DFT-r2SCAN predicts that RuCuZn₆ (space group Cmmm, no. 65) has a bulk modulus of 130 GPa.
DFT-r2SCAN predicts that TiTa₂VC₄ (space group P2/m, no. 10) has a bulk modulus of 285 GPa.
r²SCAN+rVV10 gives CaSc₂Te₄ (space group P2/m, no. 10) a bulk modulus of 40 GPa.
r²SCAN+rVV10 predicts that Ba₂PtBi₆ (space group P3̄m1, no. 164) has a bulk modulus of 48 GPa.
DFT-r2SCAN predicts that Zr₆IrSn₂ (space group P6̄2m, no. 189) has a bulk modulus of 119 GPa.
DFT-r2SCAN gives LaCuZr2N4 (space group Cmcm) a bulk modulus of 198 GPa.
DFT-r2SCAN predicts that La₄Ni₃Pd (space group Pmm2, no. 25) has a bulk modulus of 61 GPa.
DFT-r2SCAN gives Y₃Ni₇Si₂ (space group R3̄m, no. 166) a bulk modulus of 140 GPa.